compound & space group & method & remark & calculated E$_g$ [eV] \\
\hline
CuHgO2 & C2/m & HSE06 & doubtful & 1.60 \\